Computed values

- α-cristobalite SiO2(101) with 4.9 single silanols per nm², reaction O-GaEt2* + O3 → O-GaEt(CH2CH2-OOOH)* (oxidant's insertion; following O-H* + GaEt3 → O-GaEt2* + C2H6; the grafted Ga is bonded to one O and one OH of the surface), 1.63 nm² cell: r2SCAN+rVV10 d(C–O) at the TS (bond formed) 3.40 Å, d(H–O) at the TS (bond formed) 1.24 Å, TS bond length of the C–H bond that is cleaved 1.30 Å, lower bound on the imaginary vibrational wavenumber of the transition state 771 cm-1